DFT results

- Sc2ZrAlC [P4/mmm], neutral V_{Sc}, cell size N_atoms = 30: rMS-RPBEl DOS near E_F (about ±0.4 eV) 0.375 states/eV per atom
- SrMgCu2Ga2 [C2/m]: DFT-r2SCAN DOS near E_F (about ±0.4 eV) 0.358 states/eV per atom
- Hf2SnGeO8 [Pmmm], neutral V_{Ge}, cell size N_atoms = 48: DFT-r2SCAN total spin moment per cell 4 μ_B, highest spin moment of any atom 0.735 μ_B
- NbVO5 [C2/m], Ti_{Nb}, 1/6 substitution: rVV10 total spin moment per cell 1 μ_B, highest spin moment of any atom 0.166 μ_B
- NpPt [Cmcm]: rMS-RPBEl DOS near E_F (about ±0.2 eV) 3.702 states/eV per atom, mean carrier speed at the Fermi energy 1.058 10⁵ m/s, spin polarization ratio near the Fermi energy 84.52 %, highest spin moment of any atom 3.690 μ_B
- Rh2CoAl [P3m1], (11-20) surface, 8.0 Å film: DFT-PBEsol γ_surf 2.40 J/m2
- CaSnF6 [Fm-3m]: HSE12s calculated lowest direct bandgap 8.652 eV
- AuCu2 [I4/mmm], (110) surface plane, 10.8-Å-thick slab: DFT-PBEsol γ_surf 1.34 J/m2
- Ho2CN2O2 [P-3m1]: DFT-PBEsol net magnetic moment μ 1.14 μB/atom
- Cs2ThI6 [P-3m1], (0001) surface plane, 13.7-Å-thick slab: DFT-PBEsol calculated electronic band gap 3.15 eV
- Rh4InSe8 [F-43m], (001) surface plane, 5.3-Å-thick slab: DFT (LDA) work function φ 5.11 eV
- Ga4NP2As [P3m1], (11-20) surface plane, 9.3-Å-thick slab: DFT-r2SCAN (remark: doubtful: the cells may differ in a second way, such as a distortion that only some of them made, so their differences needn't come from the stated change) CBM depth below vacuum 3.83 eV